Computed values

compound & space group & system & theory & remark & surface energy σ [J/m2] & measured \\
\hline
rocksalt rubidium hydride & Fm-3m & (110) surface, 8.4 Å thin film & PBE+D3(BJ) & doubtful: it includes the strain energy of another functional's geometry & 0.3 & - \\
ordered PdGe0.5Si0.5 & P21 & (100) surface, 4.9 Å thin film & DFT (r2SCAN) & doubtful: it includes the strain energy of another functional's geometry & 0.6 & - \\
HfZrN2 & P-6m2 & (11-20) surface, 6.3 Å film & PET-OMat-S (machine-learned potential) & - & 1.9 & - \\
niobium vanadium nitride Nb3VN4 & P-6m2 & (11-20) surface, 7.3 Å thin film & DFT (PBEsol) & - & 2.8 & - \\
GeO4V & Cmmm & (010) surface, 9.7 Å thin film & MACE-MPA-0 (machine-learned potential) & - & 0.6 & - \\
YMnSi & P4/nmm & (100) surface, 3.9 Å film & SevenNet-l3i5 (machine-learned potential) & - & 1.7 & - \\
intermetallic FePtNi2 & Imma & (110) surface, 8.5 Å thin film & EAM (force field) & - & 2.2 & - \\
intermetallic TaMoCo2 & Pmmm & (110) surface, 4.3 Å thin film & DFT (PBE) & doubtful: it includes the strain energy of another functional's geometry & 2.5 & - \\
intermetallic YAgPb & P-62m & (10-10) surface, 13.1 Å thin film & DFT-LDA & doubtful: it includes the strain energy of another functional's geometry & 1.4 & - \\
ferroelectric lithium tantalate & - & (11-20) surface, 7.6 Å thin film & DFT-LDA & - & 1.7 & - \\
intermetallic Au2Cu2InSn & I4mm & (100) surface, 8.0 Å thin film & DFT (PBE) & doubtful: it includes the strain energy of another functional's geometry & 0.8 & - \\
CNTi2 & R-3m & (10-10) surface, 5.2 Å thin film & PET-OMAD-S (machine-learned potential) & - & 3.9 & - \\
intermetallic FePtPd2Ni2 & C2 & (100) surface, 8.7 Å thin film & EAM (force field) & - & 1.8 & - \\
hcp scandium & - & (0001) surface, 7.6 Å thin film & DFT (PBE) & doubtful: it includes the strain energy of another functional's geometry & 1.3 & - \\
MnP-type NiSi & Pnma & (100) surface, 7.8 Å film & revPBE & doubtful: it includes the strain energy of another functional's geometry & 1.9 & - \\
calcium nickel silicide CaNi2Si2 & I4/mmm & (100) surface, 7.9 Å thin film & DFT (PBEsol) & - & 1.6 & - \\
BiCuOTe & P4/nmm & (100) surface, 6.0 Å thin film & PET-OMAD-S (machine-learned potential) & - & 0.5 & - \\
ordered In0.5Al0.5As0.5Sb0.5 & R3m & (11-20) surface, 5.9 Å thin film & DFT (PBE) & - & 0.4 & - \\
K2Zn6O7 & P42/mnm & (110) surface, 7.7 Å film & DFT (PBEsol) & - & 1.0 & - \\
hafnium molybdenum nitride HfMoN2 & P-6m2 & (11-20) surface, 10.8 Å thin film & DFT (PBE) & doubtful: it includes the strain energy of another functional's geometry & 1.4 & - \\
hafnium molybdenum arsenide HfMoAs4 & Cm & (010) surface, 10.1 Å thin film & PET-MAD-S 1.6 (machine-learned potential) & - & 1.5 & - \\
tantalum tungsten nitride TaWN2 & Pmn21 & (100) surface, 9.2 Å thin film & DFT (r2SCAN) & doubtful: it includes the strain energy of another functional's geometry & 1.4 & - \\
6H-ZnS & P63mc & (10-10) surface, 7.8 Å film & DFT (r2SCAN) & - & 0.9 & - \\
ordered Mg0.5Zn0.5S0.5Se0.5 & R3m & (11-20) surface, 4.0 Å thin film & DFT (r2SCAN) & doubtful: it includes the strain energy of another functional's geometry & 0.4 & - \\
intermetallic RuNiAl3 & I4mm & (110) surface, 6.5 Å thin film & DFT (PBEsol) & - & 1.8 & - \\
ordered Hf0.5Ti0.5O2 & P21212 & (010) surface, 7.6 Å thin film & TPSS & doubtful: it includes the strain energy of another functional's geometry & 1.4 & - \\
intermetallic RuCoAl2 & P4/mmm & (110) surface, 8.2 Å thin film & DFT (PBEsol) & - & 2.5 & - \\
ordered Ga0.5Al0.5P & Pmn21 & (100) surface, 5.8 Å thin film & DFT (PBE) & doubtful: it includes the strain energy of another functional's geometry & 0.8 & - \\
ZrTi2N3 & Immm & (010) surface, 8.8 Å film & MACE-MPA-0 (machine-learned potential) & - & 1.3 & - \\
CaBe2Ge2-type As2LaNi2 & - & (100) surface, 4.2 Å thin film & MACE-MPA-0 (machine-learned potential) & - & 0.9 & - \\
wurtzite zinc selenide & P63mc & (11-20) surface, 6.1 Å thin film & PET-MAD-S 1.6+D3(BJ) (machine-learned potential) & - & 0.6 & ZnSe (F-43m): surface energy 0.6 J/m² ((110) face, fracture energy, fracture experiments) \\
α-tungsten disilicide & - & (101) surface, 9.0 Å thin film & DFT (PBE) & - & 2.1 & - \\